First-principles data

Calculations on C8H4As2 (P21/c) with TASK yield a directionally averaged hole effective mass (harmonic mean) of 2.052 m₀. With r2SCAN+D3(BJ), we obtain for C5H4Br2OS2 (C2/c) (at 4 GPa) a directionally averaged hole effective mass (harmonic mean) of 0.744 m₀.